{"formula": "FSeY (11-20)", "sg": "P6_3/mmc", "case": "film thickness 9.9 Å", "xc": "DFT (LDA)", "valence band maximum below the vacuum level [eV]": 6.68}
{"formula": "Hf2PtSi3", "sg": "Fmmm", "xc": "WC", "remark": "doubtful: it includes the strain energy of another functional's geometry", "ΔHf [eV per atom]": -0.72}
{"formula": "La2Pt3Si4V", "sg": "P-4m2", "case": "substitutional Al on the Si site (Al_Si) (site 2 of 3), substituted fraction x = 1/16", "xc": "SevenNet-0 (machine-learned potential)", "ΔE_sub [eV]": -0.25}
{"formula": "Mo2RhNi", "sg": "Pmmm", "case": "(110) surface, 6.6 Å film", "xc": "DFT-r2SCAN", "density of electronic states g(E) within roughly 0.2 eV on either side of the Fermi level [states/eV per atom]": 1.097}